Calculated properties

LDA gives the tetragonal Zr8Au (100) surface (space group No. 139) (9.6 Å slab) (remark: doubtful: it includes the strain energy of another functional's geometry) a γ_surf of 2.1 J/m^2.
rev-vdW-DF2 predicts that the (100) surface of Ca4Pd2N (space group I4/mmm) (11.7 Å film) (remark: doubtful: it includes the strain energy of another functional's geometry) has a γ_surf of 0.7 J/m^2.
HSE06 predicts that the orthorhombic Mn3Ga2Al (100) surface (space group No. 65) (3.8 Å slab) (remark: doubtful: it includes the strain energy of another functional's geometry) has a γ_surf of 0.9 J/m^2.
PBEsol predicts that the monoclinic Na2HgF4 (010) surface (space group No. 12) (6.8 Å slab) has a γ_surf of 0.4 J/m^2.
SevenNet-0 (machine-learned potential) predicts that the tetragonal MoNi2Cu (110) surface (space group No. 123) (7.3 Å slab) has a γ_surf of 2.2 J/m^2.
LDA gives the hcp barium (10-10) surface (7.5 Å slab) a γ_surf of 0.4 J/m^2.
PBEsol gives the hexagonal Ta2RuAl3 (10-10) surface (space group No. 194) (8.8 Å slab) a γ_surf of 2.0 J/m^2.
PBEsol predicts that the orthorhombic Ba6PdAg5 (100) surface (space group No. 65) (8.4 Å slab) has a γ_surf of 0.5 J/m^2.
PBEsol gives the rhombohedral Mo2AlC (11-20) surface (space group No. 160) (9.0 Å slab) a γ_surf of 2.8 J/m^2.
PBEsol predicts that the tetragonal NbV4Mn5 (101) surface (space group No. 123) (11.3 Å slab) has a γ_surf of 3.6 J/m^2.
vdW-DF3-opt1 gives the rhombohedral RbPdF6 (11-20) surface (space group No. 166) (7.7 Å slab) (remark: doubtful: it includes the strain energy of another functional's geometry) a γ_surf of 0.2 J/m^2.
HSE06 gives the (11-20) surface of KCdSbCl6 (space group P312) (10.3 Å film) a γ_surf of 0.1 J/m^2.
PBEsol predicts that the (11-20) surface of Co2PtNiCu4 (space group P3m1) (3.8 Å film) has a γ_surf of 2.2 J/m^2.
PBEsol gives the tetragonal Zr4TiN5 (110) surface (space group No. 87) (15.1 Å slab) a γ_surf of 2.4 J/m^2.
HSE06 gives the tetragonal BaCo2Si2 (101) surface (space group No. 139) (11.1 Å slab) (remark: doubtful: it includes the strain energy of another functional's geometry) a γ_surf of 1.5 J/m^2.
HSE06 predicts that the tetragonal ScTiPd2 (110) surface (space group No. 123) (6.7 Å slab) (remark: doubtful: it includes the strain energy of another functional's geometry) has a γ_surf of 1.3 J/m^2.